First-principles data

| Compound | System | Functional | Remark | E$_{ads}$ for reactive adsorption from the gas phase (negative if exothermic) [eV] |
|---|---|---|---|---|
| bis(N,N'-diisopropylacetamidinato)manganese adsorbed on α-cristobalite SiO2(101) with 4.9 single silanols per nm² | coverage 0.61 per nm², reacted: MnC16H36N4 (with H2 from the surface, on O), 2 Mn-N bonds opened | rev-vdW-DF2//r²SCAN+rVV10 | the same calculation in r2SCAN+rVV10 missed its lab check; other products may be lower | -3.05 |
| Si(100)-(2×1) with one F on each dimer atom and adsorbed CO | coverage 0.85 per nm², reacted: its C on 2 Si, inserted into a surface bond, and in the surface 1 Si-Si bond opened | RPBE-D3//r²SCAN+rVV10 | not checked against measurements; other products may be lower | -0.26 |